The reaction TiCl3* → TiCl2* + Cl* (further dissociation; following TiCl4 → TiCl3* + Cl*; the grafted Ti is bonded to four Ta of the surface) on bare Ta(110) (1.23 nm² cell) was studied in r2SCAN+rVV10, where its Bader net atomic charge on the reacting Ta atom, transition state equals 0.02 e, its Bader net atomic charge on the reacting Ti atom, transition state equals 0.96 e and its Bader net atomic charge on the reacting Cl atom, transition state equals -0.76 e.